Simulation summary

compound	symmetry	system	method	remark	formation energy per atom [eV/atom]	lab value
LuHBrI	P$\bar{3}$m1, #164	-	DFT (r2SCAN)	doubtful: it includes the strain energy of another functional's geometry	-1.56	-
Sr$_{4}$Al$_{5}$Ga	Amm2, #38	-	hybrid DFT (HSE06)	-	-0.27	-
ZnSiO3	Cmcm	-	RPA@r2SCAN	-	-2.28	ZnSiO3 (phase not stated): formation enthalpy = -1260 kJ/mol (298 K)
Cs2NbI6	Fm-3m	-	DFT (PBEsol)	-	-1.17	-
SrCu$_{3}$InTe$_{4}$	Ama2, #40	-	SevenNet-l3i5 (machine-learned potential)	-	-0.49	-
SrIn	R$\bar{3}$m, #166	starting from the CuPt-type structure	RPA@r2SCAN	-	-0.22	-
Ru$_{4}$Co	Immm, #71	-	PET-OMat-S (machine-learned potential)	-	0.14	-
Ru$_{2}$CuAl$_{3}$	P4/mmm, #123	-	RPA@r2SCAN	-	-0.57	-
In$_{5}$AgCu	I4mm, #107	-	DFT (PBEsol)	-	0.04	-
InGa$_{2}$NAs$_{2}$	P3m1, #156	-	DFT (r2SCAN)	-	-0.07	-
RbIr3O6	C2/m	-	DFT (r2SCAN)	doubtful: it includes the strain energy of another functional's geometry	-0.95	-
CoAu3Ta4	P-3m1	-	DFT (r2SCAN)	-	0.46	-
ScBiS$_{2}$	C2/c, #15	-	PET-OMAD-S (machine-learned potential)	-	-1.29	-
MnNi$_{2}$Al$_{4}$	R$\bar{3}$m, #166	-	RPA@PBEsol	doubtful: it includes the strain energy of another functional's geometry	-0.47	-
Ba$_{3}$Sr$_{3}$Zn$_{2}$CdIn$_{3}$	Imm2, #44	-	r2SCAN+D3(BJ)	-	-0.37	-
Zr4HfWN6	C2/m	-	PET-OMat-S (machine-learned potential)	-	-1.27	-
TaRu$_{4}$Au	F$\bar{4}$3m, #216	-	MACE-MPA-0 (machine-learned potential)	-	0.22	-
Pt$_{2}$Cu$_{3}$Au$_{3}$	P2/m, #10	53% unlike-species pairs, P2/m ordering	DFT (LDA)	doubtful: it includes the strain energy of another functional's geometry	0.02	-
Zr$_{4}$RuPd	P4/mmm, #123	-	RPA@r2SCAN	-	-0.46	-
TiPd$_{2}$Ag$_{4}$	C2/m, #12	-	BEEF-vdW	-	-0.14	-
CuInSn	R$\bar{3}$m, #166	-	DFT (r2SCAN)	-	-0.01	-
YLuCu$_{4}$O$_{8}$	I$\bar{4}$, #82	-	SevenNet-l3i5 (machine-learned potential)	-	-1.68	-
V$_{2}$TiMoS$_{8}$	Pmm2, #25	-	HSE06+D3(BJ)	-	-1.15	-
NbMo$_{2}$SiN$_{2}$	P4mm, #99	-	DFT (r2SCAN)	-	-0.24	-
Y$_{5}$LiIn$_{4}$	P4/mmm, #123	-	AM05	doubtful: it includes the strain energy of another functional's geometry	-0.42	-
Ac$_{2}$HfN$_{2}$S$_{2}$	I4/mmm, #139	-	hybrid DFT (HSE06)	-	-2.10	-
MnIrCoSn	F$\bar{4}$3m, #216	-	DFT (r2SCAN)	-	-0.30	-
Ge$_{13}$C	I$\bar{4}$m2, #119	-	BEEF-vdW	doubtful: it includes the strain energy of another functional's geometry	0.21	-
Zr$_{4}$S$_{2}$Se$_{5}$Te	P3m1, #156	-	optPBE-vdW	-	-1.41	-
Ge5S4Se	I4/m	-	DFT (PBEsol)	-	-0.26	-
MnPdP	P-62m	-	DFT (PBEsol)	not the ground state	-0.39	-
SrRu$_{2}$Sn$_{2}$	I4/mmm, #139	-	PBEsol+SOC	doubtful: it includes the strain energy of another functional's geometry	-0.20	-